Computed values

r²SCAN+rVV10 on r²SCAN geometries run on an extra Ru atom in borophosphosilicate glass with three B and two P to 14 Si, charge -1, Fermi level at mid-gap, mean over cells' lowest sites (remark: not checked against measurements; the glass is a bond-switching model) finished: solution energy relative to bulk Ru = 5.18 eV, solution energy relative to an isolated Ru atom = -1.49 eV
HSE06 on r²SCAN geometries run on underdense amorphous InGaZnO4 of density 4.75 g/cm³, O atom (bonded to 2 In and 2 Zn; 3.45 Å from the defect) at an O vacancy (charge 0; the missing O was bonded to 1 In, 1 Ga and 1 Zn; nearest metals In at 1.6 Å, Ga at 1.7 Å, Zn at 1.8 Å, In at 3.7 Å and Zn at 4.0 Å) (remark: such values missed their lab check; a learned potential made the glass) finished: ¹⁷O QCC (C_Q) = 2.06 MHz
ωB97M-V/SMD//B3LYP-D4 run on the first intermediate in the aqueous oxidation of the Ge-Si bond of Ge(SiH3)3-SiH3 (a cluster model of SiGe) by HO2⁻, 3 further explicit waters, etchant at 1 mol/L, multistep oxidation; at this point: with the bond whole finished: bond order (Wiberg) of the Ge–Si linkage to the departing fragment = 0.40, intrinsic atomic orbital (IAO) charge on the Ge center = -0.47 e, IAO partial charge of the leaving silicon atom = 0.85 e
transition-state theory on HSE06-D3(BJ)//r²SCAN+rVV10 run on amorphous SiO2 with 4.1 OH/nm², Mo(CO)6 adsorbed on a full inhibitor layer of 1,3-dimethylimidazol-2-ylidene (bound by IMe + H* → C5H9N2*; 0.7 per nm²), in-plane cell area 1.45 nm², pressure of the gas 10 Pa (remark: not checked against measurements; one patch of a glass that a learned potential made; the slab has a lower form; with estimated vibrations) finished: log10(equilibrium coverage) of the molecularly adsorbed species at 250 °C, as a fraction of sites and with reactions neglected = -7.0
PBEsol ΔSCF on r²SCAN+rVV10 geometries run on clean (110) surface of molybdenum, Al atom (bonded to 3 C, and to 3 Mo of the surface) of intact adsorbed AlEt3, adsorption density 0.89 nm⁻² (remark: not checked against measurements; at best metastable, as a reacted form is lower) finished: core-level Al 2p3/2 binding-energy shift (relative to Al bonded to 3 C in gaseous AlEt3, after adding the adsorbate-free surface's work function) = -2.16 eV
HSE run on wurtzite AlN in P63mc, interstitial Cl (remark: a lower state may be missing; this method missed its lab check) finished: highest stable defect charge state = 1 e, lower limit of the stable charge states = -1 e
GGA-PBEsol run on titanium-doped ZrO2 in the polar Pca2_1 phase, Ti on 12.5% of cation sites, film orientation (001), +2% biaxial strain, Zr28Ti4O64 simulation cell, one quasi-random structure (remark: not checked against measurements) finished: mean static relative permittivity at constant strain = 42.7, κ along the surface normal of the film (static, fixed strain) = 51.8, orientationally averaged ε∞ = 5.69, static dielectric constant for E ∥ a (long axis), clamped cell = 26.1, strain-clamped static dielectric constant εbb = 50.3, εc at fixed strain (static, polar axis) = 51.8
HSE run on diamond cubic Si in Fd-3m, In on Si's site next to a vacancy of Si, in its lowest form at each charge finished: defect relaxation volume in charge state +1 at EF = E_VBM = -11.6 Å^3, V_rel (q = +1, EF = CBM) = -14.4 Å^3, linear strain dependence of the formation energy under in-plane biaxial tension on (001), defect charge +1, Fermi level pinned at the valence band edge = 89 meV/%, lowest slope of formation energy vs. tensile strain among defect orientations, uniaxial stress along [110], charge +1, Fermi level at the valence band maximum = -1 meV/%, strain coefficient of the formation energy (tension positive) for uniaxial loading along [110] with free lateral relaxation, most positive over orientations, charge +1, Fermi level at EV = 84 meV/%
HSE06 at r²SCAN's lattice run on GaN (gallium nitride), magnesium dopant on a gallium site complexed with hydrogen in an interstitial position, charge state 0, Cs symmetry finished: bond length r(H–N) in the defect centre = 1.026 Å, d(H···N) from the defect H to the closest acceptor it faces = 2.249 Å
transition-state theory on HSE06-D3(BJ)//r²SCAN+rVV10 run on Co native oxide surface model: wurtzite CoO(0001), 5.7 OH/nm², all bridging, reaction [C4H9S]* + Hf(NMe2)4 → NMe2* + [C4H9S]Hf(NMe2)3 (Hf(NMe2)4 = tetrakis(dimethylamido)hafnium) at a full inhibitor layer of butanethiol (bound by BuSH + OH* → C4H9S* + H2O; 5.7 per nm²), in-plane cell area 1.40 nm², pressure of the gas 10 Pa (remark: not checked against measurements; from a constrained structure, not a true saddle; with estimated vibrations) finished: activation energy of the reaction from the adsorbed state, from the local Arrhenius slope at 250 °C = 7.86 eV, log k (base 10, k in s⁻¹) for the surface reaction from the adsorbed state at 250 °C = -65.8, log10 of the probability of reaction per gas-surface collision at 250 °C = -80.9
HSE run on a regular In-O bond near the interface of amorphous SiO2 on amorphous InGaZnO4 (model 2), 0.4 Å into the amorphous SiO2 from interface 1, total charge 0, reaction: In-O + H2O → In-OH + H-O (remark: one path at one site in one model; the bonds that change differ from those named; an end point may not be fully relaxed; may include a change elsewhere in the stack; the start differs between HSE06 and r2SCAN; not checked against measurements) finished: initial-state energy on the reaction path, measured from the bare neutral site and isolated H2O = -0.19 eV
HSE06 on r²SCAN+rVV10 geometries run on gadolinium-doped GaN, hexagonal BN-like polymorph with planarity enforced, 8.33% cation-site doping, epitaxially strained to the (0001) plane of the wurtzite phase at +1% biaxial strain, single Ga44Gd4N48 SQS (remark: not checked against measurements) finished: ΔE relative to the wurtzite film = 470.0 meV per formula unit